{"formula": "CdN6", "sg": "C2", "xc": "DD-r2SCANH", "computed lowest direct band-gap energy E_dir [eV]": 4.954}